DFT results

1. orthorhombic manganese osmium silicide (Mn2OsSi) in Pmmm: r2SCAN meta-GGA (remark: doubtful) magnetization M 0.50 μ_B/atom